Calculated properties

formula; system; functional; remark; result
an adlayer of acac on Al/Co-terminated CoAl(110); 1.6 nm² cell, acac: acetylacetonate; RPBE//rev-vdW-DF2; "not checked against measurements; at best metastable in rev-vdW-DF2"; Ē_f per adsorbate (θ = 2.5 nm⁻², zero of energy: CH4(g), H2O(g), H2(g)) 6.42 eV
OH adlayer on the Si-terminated Mo5Si3(110) surface; slab area 1.01 × 10⁻¹⁴ cm² per cell; RPBE//rev-vdW-DF2; not checked against measurements; "average formation energy per adsorbed species at 1.0 per square nanometre, relative to H2O and H2 in the gas phase -0.59 eV; average formation energy per adsorbed species at 4.0 per square nanometre, relative to H2O and H2 in the gas phase -0.57 eV; average formation energy per adsorbed species at 6.0 per square nanometre, relative to H2O and H2 in the gas phase -0.55 eV; average formation energy per adsorbed species at 8.0 per square nanometre, relative to H2O and H2 in the gas phase -0.53 eV; average formation energy per adsorbed species at 9.9 per square nanometre, relative to H2O and H2 in the gas phase -0.51 eV; average formation energy per adsorbed species at 11.9 per square nanometre, relative to H2O and H2 in the gas phase -0.44 eV"
an adlayer of Cp on Al/Ni-terminated NiAl(110); 1.64 nm² cell; RPBE//rev-vdW-DF2; not checked against measurements; average formation energy per adsorbed species at 5.5 per square nanometre, relative to CH4 and H2 in the gas phase 8.21 eV
CN adlayer on the Si-terminated NbSi2(10-12) surface; slab area 1.53 × 10⁻¹⁴ cm² per cell; r2SCAN+rVV10//rev-vdW-DF2; "not checked against measurements; the surface itself rearranges; at best metastable in rev-vdW-DF2; may be far too high, as forms that rebuild the surface were set aside"; Ē_f per adsorbate (θ = 13.0 nm⁻², zero of energy: CH4(g), NH3(g), H2(g)) 2.91 eV
adlayer of RhCp on Rh(211); slab area 1.78 × 10⁻¹⁴ cm² per cell; rev-vdW-DF2; "not checked against measurements; lies above a mixture of thinner and denser layers in rev-vdW-DF2"; E_f per adsorbate at 3.9 nm⁻² (average, referenced to Rh(s), CH4(g) and H2(g)) 4.72 eV
Si adatom layer on the (110) face of tungsten; slab area 1.14 × 10⁻¹⁴ cm² per cell; r2SCAN+rVV10//rev-vdW-DF2; -; "average formation energy per adsorbed species at 0.9 per square nanometre, relative to SiH4 and H2 in the gas phase -1.42 eV; average formation energy per adsorbed species at 2.6 per square nanometre, relative to SiH4 and H2 in the gas phase -1.47 eV; average formation energy per adsorbed species at 5.3 per square nanometre, relative to SiH4 and H2 in the gas phase -1.39 eV; average formation energy per adsorbed species at 10.5 per square nanometre, relative to SiH4 and H2 in the gas phase -1.16 eV; average formation energy per adsorbed species at 14.1 per square nanometre, relative to SiH4 and H2 in the gas phase -1.01 eV; average formation energy per adsorbed species at 16.7 per square nanometre, relative to SiH4 and H2 in the gas phase -0.87 eV"
adlayer of atomic C on Ni-terminated δ-Ni2Si(100) (axes b < a < c); slab area 1.05 × 10⁻¹⁴ cm² per cell; r2SCAN+rVV10//rev-vdW-DF2; "not checked against measurements; the surface itself rearranges"; "average formation energy per adsorbed species at 3.8 per square nanometre, relative to CH4 and H2 in the gas phase 2.80 eV; average formation energy per adsorbed species at 5.7 per square nanometre, relative to CH4 and H2 in the gas phase 2.86 eV"
adlayer of Cp on Al-terminated θ-CuAl2(001); slab area 1.83 × 10⁻¹⁴ cm² per cell; RPBE//rev-vdW-DF2; "not checked against measurements; lies above a mixture of thinner and denser layers in rev-vdW-DF2"; average formation energy per adsorbed species at 3.3 per square nanometre, relative to CH4 and H2 in the gas phase 6.75 eV
an adlayer of atomic Br on Si-terminated TaSi2(10-12); 1.53 nm² cell; RPBE//rev-vdW-DF2; "not checked against measurements; the surface itself rearranges; at best metastable in rev-vdW-DF2; may be far too high, as forms that rebuild the surface were set aside"; average formation energy per adsorbate at a coverage of 11.8 nm⁻², relative to gas-phase Br2 -0.49 eV
OH(ads) layer on TaN(10-11) (ε phase, N-term.); slab area 1.12 × 10⁻¹⁴ cm² per cell; RPBE//rev-vdW-DF2; not checked against measurements; "average formation energy per adsorbed species at 0.9 per square nanometre, relative to H2O and H2 in the gas phase -1.63 eV; average formation energy per adsorbed species at 3.6 per square nanometre, relative to H2O and H2 in the gas phase -1.66 eV; average formation energy per adsorbed species at 5.4 per square nanometre, relative to H2O and H2 in the gas phase -1.43 eV; average formation energy per adsorbed species at 7.1 per square nanometre, relative to H2O and H2 in the gas phase -1.33 eV; average formation energy per adsorbed species at 8.9 per square nanometre, relative to H2O and H2 in the gas phase -1.22 eV; average formation energy per adsorbed species at 10.7 per square nanometre, relative to H2O and H2 in the gas phase -1.04 eV"
Mo3Si(110) slab with Si termination and an adsorbed layer of Si atoms; slab area 1.35 × 10⁻¹⁴ cm² per cell; r2SCAN+rVV10//rev-vdW-DF2; not checked against measurements; "average formation energy per adsorbed species at 0.7 per square nanometre, relative to SiH4 and H2 in the gas phase -0.52 eV; average formation energy per adsorbed species at 3.0 per square nanometre, relative to SiH4 and H2 in the gas phase -0.54 eV; average formation energy per adsorbed species at 5.9 per square nanometre, relative to SiH4 and H2 in the gas phase -0.50 eV; average formation energy per adsorbed species at 8.9 per square nanometre, relative to SiH4 and H2 in the gas phase -0.35 eV; average formation energy per adsorbed species at 11.8 per square nanometre, relative to SiH4 and H2 in the gas phase -0.27 eV; average formation energy per adsorbed species at 14.8 per square nanometre, relative to SiH4 and H2 in the gas phase -0.18 eV"
an adlayer of atomic P on Si-terminated PtSi(011) (axes b < a < c); 1.58 nm² cell; r2SCAN+rVV10//rev-vdW-DF2; not checked against measurements; "average formation energy per adsorbed species at 0.6 per square nanometre, relative to PH3 and H2 in the gas phase -0.16 eV; average formation energy per adsorbed species at 2.5 per square nanometre, relative to PH3 and H2 in the gas phase -0.58 eV; average formation energy per adsorbed species at 5.1 per square nanometre, relative to PH3 and H2 in the gas phase -0.56 eV; average formation energy per adsorbed species at 7.6 per square nanometre, relative to PH3 and H2 in the gas phase -0.55 eV; average formation energy per adsorbed species at 10.1 per square nanometre, relative to PH3 and H2 in the gas phase -0.46 eV"
CH3CH(CH3)O adlayer on the Si/Ti-terminated Ti5Si3(0001) surface; slab area 1.44 × 10⁻¹⁴ cm² per cell; optB88-vdW//rev-vdW-DF2; "not checked against measurements; the surface itself rearranges; a forced packing, past saturation; its magnetic state may differ from rev-vdW-DF2's; the program warned about an electronic state"; Ē_f per adsorbate (θ = 6.3 nm⁻², zero of energy: CH4(g), H2O(g), H2(g)) 0.66 eV
an adlayer of CH3CH(CH3)O on Si-terminated TiSi(210) (axes b < c < a); 0.97 nm² cell; RPBE//rev-vdW-DF2; "not checked against measurements; the surface itself rearranges"; Ē_f per adsorbate (θ = 6.2 nm⁻², zero of energy: CH4(g), H2O(g), H2(g)) 3.23 eV
an adlayer of Cp on Mo/N-terminated β-Mo2N(001); 1.08 nm² cell; RPBE//rev-vdW-DF2; "not checked against measurements; a forced packing, past saturation; the program warned about an electronic state"; average formation energy per adsorbed species at 5.6 per square nanometre, relative to CH4 and H2 in the gas phase 7.47 eV
SiF adsorbed on Mo(111); slab area 1.2 × 10⁻¹⁴ cm² per cell; r2SCAN+rVV10//rev-vdW-DF2; -; Ē_f per adsorbate (θ = 12.5 nm⁻², zero of energy: HF(g), SiH4(g), H2(g)) -2.56 eV
adlayer of dmpd on Ru(10-11); 0.93 nm² cell, dmpd: 2,4-dimethylpentadienyl; RPBE//rev-vdW-DF2; "not checked against measurements; a forced packing, past saturation"; average formation energy per adsorbed species at 3.2 per square nanometre, relative to CH4 and H2 in the gas phase 8.36 eV
HfSi(210) slab (bulk axes b < c < a) with a layer of I adatoms on its Si-terminated surface; slab area 1.07 × 10⁻¹⁴ cm² per cell; RPBE//rev-vdW-DF2; not checked against measurements; "average formation energy per adsorbate at a coverage of 0.9 nm⁻², relative to gas-phase I2 -1.48 eV; average formation energy per adsorbate at a coverage of 1.9 nm⁻², relative to gas-phase I2 -1.46 eV; average formation energy per adsorbate at a coverage of 2.8 nm⁻², relative to gas-phase I2 -1.30 eV; average formation energy per adsorbate at a coverage of 3.7 nm⁻², relative to gas-phase I2 -1.30 eV; average formation energy per adsorbate at a coverage of 4.7 nm⁻², relative to gas-phase I2 -1.23 eV; average formation energy per adsorbate at a coverage of 5.6 nm⁻², relative to gas-phase I2 -1.16 eV"
an adlayer of atomic Ir on Ir(211); 1.09 nm² cell; rev-vdW-DF2; "not checked against measurements; lies above a mixture of thinner and denser layers in rev-vdW-DF2"; "adlayer formation energy per adsorbate at 3.7/nm², with bulk Ir as the reference state 0.16 eV; adlayer formation energy per adsorbate at 9.1/nm², with bulk Ir as the reference state 0.09 eV; adlayer formation energy per adsorbate at 12.8/nm², with bulk Ir as the reference state 0.08 eV; adlayer formation energy per adsorbate at 14.6/nm², with bulk Ir as the reference state 0.06 eV"
an adlayer of atomic Si on Ni/Si-terminated NiSi(010) (axes b < a < c); 1.16 nm² cell; RPBE//rev-vdW-DF2; "not checked against measurements; lies above a mixture of thinner and denser layers in rev-vdW-DF2"; average formation energy per adsorbed species at 10.4 per square nanometre, relative to SiH4 and H2 in the gas phase -0.09 eV
Al adatom layer on Al/Ir-terminated IrAl(110); slab area 1.02 × 10⁻¹⁴ cm² per cell; rev-vdW-DF2; not checked against measurements; "adlayer formation energy per adsorbate at 1.0/nm², with bulk Al as the reference state -0.88 eV; adlayer formation energy per adsorbate at 3.9/nm², with bulk Al as the reference state -0.77 eV; adlayer formation energy per adsorbate at 9.8/nm², with bulk Al as the reference state -0.51 eV; adlayer formation energy per adsorbate at 11.7/nm², with bulk Al as the reference state -0.50 eV; adlayer formation energy per adsorbate at 13.7/nm², with bulk Al as the reference state -0.44 eV; adlayer formation energy per adsorbate at 15.6/nm², with bulk Al as the reference state -0.41 eV"
Si-terminated ZrSi2(021) surface with an adsorbed layer of atomic hydrogen (lattice constants c < a < b); slab area 0.92 × 10⁻¹⁴ cm² per cell; optB88-vdW//rev-vdW-DF2; "not checked against measurements; at best metastable in rev-vdW-DF2"; average formation energy per adsorbate at a coverage of 21.8 nm⁻², relative to gas-phase H2 -0.08 eV
CH3C adlayer on the Al-terminated Al3Ti(110) surface; slab area 1.4 × 10⁻¹⁴ cm² per cell; RPBE//rev-vdW-DF2; "not checked against measurements; the surface itself rearranges"; "average formation energy per adsorbed species at 5.7 per square nanometre, relative to CH4 and H2 in the gas phase 2.85 eV; average formation energy per adsorbed species at 7.1 per square nanometre, relative to CH4 and H2 in the gas phase 2.99 eV"
adlayer of Cp on Sc/Si-terminated ScSi(010) (axes c < a < b); slab area 1.6 × 10⁻¹⁴ cm² per cell; r2SCAN+rVV10//rev-vdW-DF2; not checked against measurements; "average formation energy per adsorbed species at 0.6 per square nanometre, relative to CH4 and H2 in the gas phase 4.65 eV; average formation energy per adsorbed species at 1.9 per square nanometre, relative to CH4 and H2 in the gas phase 4.68 eV; average formation energy per adsorbed species at 2.5 per square nanometre, relative to CH4 and H2 in the gas phase 4.69 eV; average formation energy per adsorbed species at 3.1 per square nanometre, relative to CH4 and H2 in the gas phase 4.83 eV; average formation energy per adsorbed species at 3.8 per square nanometre, relative to CH4 and H2 in the gas phase 5.07 eV; average formation energy per adsorbed species at 4.4 per square nanometre, relative to CH4 and H2 in the gas phase 5.21 eV"
NH adlayer on the Hf/N-terminated HfN(100) surface; slab area 1.03 × 10⁻¹⁴ cm² per cell; optB88-vdW//rev-vdW-DF2; "not checked against measurements; at best metastable in rev-vdW-DF2; the program warned about an electronic state; may be far too high, as forms that rebuild the surface were set aside"; average formation energy per adsorbed species at 5.8 per square nanometre, relative to NH3 and H2 in the gas phase -0.39 eV
atomic chlorine overlayer on the Mo/Si-terminated tetragonal MoSi2(110) surface; slab area 1.25 × 10⁻¹⁴ cm² per cell; r2SCAN+rVV10//rev-vdW-DF2; not checked against measurements; "average formation energy per adsorbate at a coverage of 0.8 nm⁻², relative to gas-phase Cl2 -2.44 eV; average formation energy per adsorbate at a coverage of 3.2 nm⁻², relative to gas-phase Cl2 -2.28 eV; average formation energy per adsorbate at a coverage of 5.6 nm⁻², relative to gas-phase Cl2 -2.17 eV; average formation energy per adsorbate at a coverage of 7.2 nm⁻², relative to gas-phase Cl2 -2.05 eV; average formation energy per adsorbate at a coverage of 8.8 nm⁻², relative to gas-phase Cl2 -1.95 eV; average formation energy per adsorbate at a coverage of 9.6 nm⁻², relative to gas-phase Cl2 -1.90 eV"
NH2 adsorbed on Pt(111); slab area 1.29 × 10⁻¹⁴ cm² per cell; rev-vdW-DF2; -; average formation energy per adsorbed species at 11.7 per square nanometre, relative to NH3 and H2 in the gas phase 0.39 eV
adlayer of Me-amd on Si-terminated NiSi2(111); 1.15 nm² cell, Me-amd: N,N'-dimethylacetamidinate; rev-vdW-DF2; not checked against measurements; "Ē_f per adsorbate (θ = 0.9 nm⁻², zero of energy: CH4(g), NH3(g), H2(g)) 3.05 eV; Ē_f per adsorbate (θ = 1.7 nm⁻², zero of energy: CH4(g), NH3(g), H2(g)) 3.16 eV; Ē_f per adsorbate (θ = 2.6 nm⁻², zero of energy: CH4(g), NH3(g), H2(g)) 3.29 eV; Ē_f per adsorbate (θ = 3.5 nm⁻², zero of energy: CH4(g), NH3(g), H2(g)) 3.56 eV; Ē_f per adsorbate (θ = 4.3 nm⁻², zero of energy: CH4(g), NH3(g), H2(g)) 4.05 eV"
atomic Co adlayer on Si-terminated CoSi2(111); slab area 1.12 × 10⁻¹⁴ cm² per cell; rev-vdW-DF2; not checked against measurements; "adlayer formation energy per adsorbate at 0.9/nm², with bulk Co as the reference state -0.24 eV; adlayer formation energy per adsorbate at 2.7/nm², with bulk Co as the reference state -0.12 eV; adlayer formation energy per adsorbate at 5.4/nm², with bulk Co as the reference state -0.01 eV; adlayer formation energy per adsorbate at 8.1/nm², with bulk Co as the reference state 0.09 eV"
CH3C adlayer on the Si-terminated C54 TiSi2(111) surface; slab area 1.36 × 10⁻¹⁴ cm² per cell; optB88-vdW//rev-vdW-DF2; "not checked against measurements; the surface itself rearranges; at best metastable in rev-vdW-DF2"; average formation energy per adsorbed species at 10.3 per square nanometre, relative to CH4 and H2 in the gas phase 2.31 eV
layer of N,N'-dimethylacetamidinate adsorbed on Ni(111); 0.85 nm² cell, Me-amd: N,N'-dimethylacetamidinate; optB88-vdW//rev-vdW-DF2; not checked against measurements; "Ē_f per adsorbate (θ = 1.2 nm⁻², zero of energy: CH4(g), NH3(g), H2(g)) 3.05 eV; Ē_f per adsorbate (θ = 2.4 nm⁻², zero of energy: CH4(g), NH3(g), H2(g)) 3.10 eV; Ē_f per adsorbate (θ = 3.5 nm⁻², zero of energy: CH4(g), NH3(g), H2(g)) 3.37 eV"
atomic Cu adlayer on copper (111); slab area 0.9 × 10⁻¹⁴ cm² per cell; RPBE//rev-vdW-DF2; "not checked against measurements; lies above a mixture of thinner and denser layers in rev-vdW-DF2"; "adlayer formation energy per adsorbate at 4.4/nm², with bulk Cu as the reference state 0.46 eV; adlayer formation energy per adsorbate at 6.7/nm², with bulk Cu as the reference state 0.38 eV; adlayer formation energy per adsorbate at 8.9/nm², with bulk Cu as the reference state 0.28 eV; adlayer formation energy per adsorbate at 11.1/nm², with bulk Cu as the reference state 0.22 eV; adlayer formation energy per adsorbate at 13.3/nm², with bulk Cu as the reference state 0.14 eV; adlayer formation energy per adsorbate at 15.5/nm², with bulk Cu as the reference state 0.08 eV"